Computed values

## KNaSe in P4/nmm
LDA results
remark: without LO-TO splitting
ω_max(Γ): 201 cm-1

## SrTiSi2 in Pmc21, at 4 GPa
PW91 results
density of states within about 0.2 eV of the Fermi energy: 0.814 states/eV per atom

## ZrTa3C4 in C2/m, +1% biaxial strain in the (001) plane
PET-OMat-S (machine-learned potential) results
volume per atom: 11.8 Å³/atom

## HfNiGeSi in Pmn21, -2.4% biaxial strain in the (010) plane
PBEsol results
density of states within about 0.2 eV of the Fermi energy: 0.251 states/eV per atom
strain energy: 12.04 meV/atom
mean in-plane normal stress in the tension-positive convention: -5.460 GPa

## ordered InGa0.5Al0.5S3 in Cm
r2SCAN results
reciprocal of the direction-averaged inverse hole effective mass: 1.182 m_e

## ordered In0.25Sc0.25Al0.5N in P3m1
PBE results
remark: without LO-TO splitting
ω_max(Γ): 770 cm-1

## Zr2Rh4AlPb in R-3m
PET-OMAD-S (machine-learned potential) results
bulk modulus B0: 156 GPa

## Rb2KNbO8 in I-42m
LDA results
average electron effective mass: 2.12 m_e

## SnWO5 in Pm
PBE results
remark: doubtful: it includes the strain energy of another functional's geometry
ΔEf: -1.78 eV/atom

## La2MnAlO6 in P4/mmm
PET-OMat-S (machine-learned potential) results
volume per atom: 11.6 Å³/atom

## Zr2CSe MAX phase
PBEsol results
ΔEf: -1.33 eV/atom

## GaIn6As5Sb2 in R3m
PET-MAD-S 1.6 (machine-learned potential) results
ΔEf: -0.31 eV/atom

## indium(III) phosphide in Pa-3
PBEsol results
lowest ω_opt(Γ) (< 0 if imaginary): 53.40 cm-1

## Sc2YAlN4 in C2/m
PBE results
lowest ω_opt(Γ) (< 0 if imaginary): -107.2 cm-1

## Y2TaAsO8 in Cm, -3% biaxial strain in the (100) plane
PBE results
remark: doubtful
reciprocal of the direction-averaged inverse hole effective mass: 3.804 m_e

## In3GaAl2N6 in P3m1
PBEsol results
unit cell dimension a: 3.325 Å
lattice parameter c: 32.75 Å
volumetric mass density: 5.847 g/cc
average nearest-neighbour interatomic distance: 1.978 Å
smallest first-neighbour distance of gallium: 1.924 Å
maximum distance from Ga to its first-shell neighbors: 2.010 Å